Simulation summary

Q: What does DD-PBE0 on HSE06 geometries give for the Mg-Ta pair (Mg_{Hf}–Ta_{Hf}) in monoclinic HfO₂ (charge 0, spin 1/2, about C1 symmetry, nucleus: Mg with 6 O at 2.01 to 2.25 Å, part of the defect, 2.16 Å from the atom with the most spin) (remark: this charge is never the stable one; the isotropic part lacks core polarization)?
A: The isotropic HFCC of magnesium-25 is 2.02 MHz and the axial component b of the ²⁵Mg hyperfine tensor (A∥ = A_iso + 2b) is -0.25 MHz.